Simulation summary

When BaCoP2O7 (space group P-1) is calculated with r2SCAN+U, the calculated band gap is 3.85 eV.

When CaYNiF7 (space group P21/m) is calculated with r2SCAN+U, the E_form is -3.71 eV/atom.

We ran r2SCAN meta-GGA on tetragonal Li₃Ni₂As₂Cl (space group I4/mmm, #139) and found that its K0 is 44 GPa.

When orthorhombic CrRu₆Ga₄Al (space group Immm, #71) (double counting: fixed, kelvin: 600) is calculated with PBEsol+DMFT at 600 K with a fixed double counting, paramagnetic, the paramagnetic DMFT band gap is 0.0 eV, the mass renormalisation factor within DMFT is 2.10, the DMFT-calculated electronic heat capacity coefficient per f.u. is 99.0 mJ/(mol K²), the local magnetic moment at long times in dynamical mean-field theory is 2.10 Bohr magnetons and the DMFT instantaneous local magnetic moment is 2.73 Bohr magnetons.

When trigonal TaOsC (space group P3, #143) is calculated with r2SCAN meta-GGA, the theoretical density is 17.44 g/cc, the energy relative to competing phases is 44 meV atom⁻¹, the atomization energy per atom is 8.31 eV/atom and the density of states at the Fermi level is 0.41 per eV per atom.

When tetragonal V₂CoH₆ (space group I4/mmm, #139) is calculated with r2SCAN meta-GGA, the K0 is 125 GPa.

We ran HSE06 hybrid DFT on rhombohedral Mg₃Al₃N₅ (space group R3m, #160) and found that its E_form is -1.06 eV/atom.

We ran r2SCAN meta-GGA on rhombohedral Ti₂SiN₄ (space group R3̄, #148) and found that its calculated band gap is 2.11 eV.

When tetragonal AlTiN (space group I4₁md, #109) is calculated with r2SCAN meta-GGA, the E_form is -0.91 eV/atom.

We ran r2SCAN+U on monoclinic TiRuO₄ (space group P2₁/c, #14) and found that its calculated band gap is 0.35 eV.

We ran PBE0 on triclinic Sr₅Ca₂Hf₇(BO₃)₁₄ (space group P1̄, #2) and found that its E_form is -3.08 eV/atom.

We ran r2SCAN meta-GGA on hexagonal Re₄FeAlB₂ (space group P6̄m2, #187) and found that its mean atomic volume is 12.6 Å³/atom.